Calculated properties

Crystal & Symmetry & Functional & Remark & Result \\
\hline
Ti2InC & R3m & DFT (LDA) & - & density of electronic states g(E) within roughly 0.2 eV on either side of the Fermi level 0.337 states/eV per atom; Fermi velocity averaged over the Fermi surface 4.129 10⁵ m/s \\
BaCu$_{2}$Sb$_{2}$ & P4/nmm & hybrid DFT (HSE06) & without LO-TO splitting & highest-frequency Γ mode without LO–TO splitting 167 cm^-1 \\